DFT results

Compound & Symmetry & System & Functional & ΔE$_{sub}$ [eV] \\
\hline
CuAl$_3$ & No. 139 & Ga at the Al position (Ga$_{\mathrm{Al}}$) (site 1 of 2), 1 in every 24 substituted & DFT-PBEsol & 0.01 \\
MgSnGe$_2$O$_6$ & No. 146 & Ga at the Ge position (Ga$_{\mathrm{Ge}}$) (site 2 of 2), 1 in every 8 substituted & DFT-PBEsol & 0.34 \\
1T-NbS2 & P-3m1 & Cu substituting for Nb, 1 in 9 & rVV10 & 3.07 \\
KScS$_2$ & No. 166 & As at the S position (As$_{\mathrm{S}}$), 1 in every 14 substituted & MACE-MPA-0 (machine-learned potential) & 2.45 \\